Crystal; Case; Functional; Remark; Segregation energy from an interstitial site in bulk W (negative if bound) [eV]
H segregant at the Σ3 (111)[1-10] STGB in bcc W; substituting on the most compressed W site, one solute atom per 0.70 nm²; DFT (r2SCAN); "this method missed its lab check; the solute relaxes over 1 Å off that site"; 0.45